DFT results

Q: What does r2SCAN+rVV10 give for ordered BiBr1.5Cl1.5 (P312) (remark: with a line 91% as strong at 154 cm⁻¹)?
A: The position of the strongest Raman peak between 120 and 400 cm⁻¹ is 235 cm^-1.

Q: What does DFT-PBEsol give for KPaF6 (Fm-3m) (window: 120 400)?
A: The position of the strongest Raman peak between 120 and 400 cm⁻¹ is 179 cm^-1, the differential Raman cross-section per unit volume of the most intense peak between 120 and 400 cm⁻¹ is 30.1 10⁻⁹ per cm and steradian, the Raman efficiency summed over all non-longitudinal modes between 120 and 400 cm⁻¹ is 30.1 10⁻⁹ per cm and steradian, the peak area of the strongest Raman mode in the 120–400 cm⁻¹ region normalized to the area of the entire spectrum is 39 % and the highest zone-centre vibrational wavenumber excluding the longitudinal-optical (LO) shift is 603 cm^-1.